Simulation summary

According to GGA-PBEsol, a neutral Cu vacancy in ScCu4P2 (P42/mnm) (28-atom cell, from the pure elements) has a formation energy E_f of 0.39 eV.